Simulation summary

Ga2Cu2SeSTe2 in C2, No. 5 by MACE-MPA-0+D3(BJ) (machine-learned potential) → softest optical mode frequency at q = 0 (negative if unstable) 56.17 cm^-1
In2SSe2 in I4_1md, No. 109 by PET-OMat-S (machine-learned potential) → softest optical mode frequency at q = 0 (negative if unstable) 39.65 cm^-1, lattice thermal conductivity (κxx + κyy + κzz)/3 at 300 K 1.377 W/m·K, κph(300 K) perpendicular to the c axis 1.478 W/m·K, c-axis phonon thermal conductivity κph at T = 300 K 1.174 W/m·K, isotropic average of the lattice thermal conductivity tensor at 300 K in the absence of isotopic disorder 1.381 W/m·K
Mo2S2SeTe in Cm, No. 8, (100) biaxial strain, ε = +1% by r2SCAN+D3(BJ) → softest optical mode frequency at q = 0 (negative if unstable) 107.9 cm^-1
magnesium selenide in P4_2/mnm, No. 136 by PBEsol → softest optical mode frequency at q = 0 (negative if unstable) 22.56 cm^-1, lattice thermal conductivity (κxx + κyy + κzz)/3 at 300 K 6.552 W/m·K, κph(300 K) perpendicular to the c axis 5.930 W/m·K, c-axis phonon thermal conductivity κph at T = 300 K 7.795 W/m·K, isotropic average of the lattice thermal conductivity tensor at 300 K in the absence of isotopic disorder 6.765 W/m·K
Fe8Pd in I4/mmm, No. 139 by PET-OMat-S (machine-learned potential) → softest optical mode frequency at q = 0 (negative if unstable) 104.7 cm^-1
CoMn in Pmma, No. 51, under 4 GPa pressure by MEAM (force field) → softest optical mode frequency at q = 0 (negative if unstable) 130.7 cm^-1
Al7As2Sb5 in R3m, No. 160, uniaxial [11-20] strain of -1% by PBEsol → softest optical mode frequency at q = 0 (negative if unstable) 30.36 cm^-1
Pb3Si2 in R-3m, No. 166 by PET-OMat-S (machine-learned potential) → softest optical mode frequency at q = 0 (negative if unstable) 13.62 cm^-1
Ge6SiO8 in F-43m, No. 216, at the lattice parameters of Sn6SiO8 by r²SCAN → softest optical mode frequency at q = 0 (negative if unstable) -164.8 cm^-1
cadmium monoxide in R3m, No. 160, uniaxial [0001] strain of -2% by r²SCAN → softest optical mode frequency at q = 0 (negative if unstable) 46.91 cm^-1
W2Ti2S7Se in P3m1, -1.5% biaxial strain in the (0001) plane by r2SCAN+D3(BJ) → softest optical mode frequency at q = 0 (negative if unstable) 15.34 cm^-1
ZnRu2La2 in Immm, No. 71 by MACE-MPA-0 (machine-learned potential) → softest optical mode frequency at q = 0 (negative if unstable) 24.76 cm^-1
HfMgF6 in R-3, No. 148 by HSE06 → softest optical mode frequency at q = 0 (negative if unstable) 31.10 cm^-1
BiZrSe in Immm, No. 71 by MACE-MPA-0 (machine-learned potential) → softest optical mode frequency at q = 0 (negative if unstable) -25.23 cm^-1
RhAlLi2O4 in P2/m, No. 10 by r²SCAN → softest optical mode frequency at q = 0 (negative if unstable) 165.2 cm^-1, average electronic part of the relative permittivity 4.348, orientationally averaged refractive index in the long-wavelength limit 2.085
Ti3V3C4Si2 in P3m1 by PET-OMAD-S (machine-learned potential) → softest optical mode frequency at q = 0 (negative if unstable) 97.28 cm^-1
InNa3I2Cl4 in P-1, No. 2 by r²SCAN → softest optical mode frequency at q = 0 (negative if unstable) 42.26 cm^-1
InCa2SbO6 in C2/m, No. 12 by r²SCAN → softest optical mode frequency at q = 0 (negative if unstable) 59.42 cm^-1
Zn3SSeTe in Cm, No. 8 by r²SCAN → softest optical mode frequency at q = 0 (negative if unstable) 63.26 cm^-1
Ge2SeTe in R3m, No. 160 by rVV10 → softest optical mode frequency at q = 0 (negative if unstable) 44.50 cm^-1
Ba2CsF5 in I4/mmm, No. 139 by r²SCAN → softest optical mode frequency at q = 0 (negative if unstable) -68.56 cm^-1, average electronic part of the relative permittivity 2.305, orientationally averaged refractive index in the long-wavelength limit 1.518, signed birefringence (nε − nω) -0.019
Ti4Se5 in I4/m, No. 87 by MACE-MPA-0 (machine-learned potential) → softest optical mode frequency at q = 0 (negative if unstable) 43.92 cm^-1
InGa3AsBi3 in Amm2, +0.5% biaxial strain in the (001) plane by MACE-MPA-0+D3(BJ) (machine-learned potential) → softest optical mode frequency at q = 0 (negative if unstable) 32.57 cm^-1
GaAg2NaCl6 in R3, No. 146 by PET-OMat-S (machine-learned potential) → softest optical mode frequency at q = 0 (negative if unstable) 20.59 cm^-1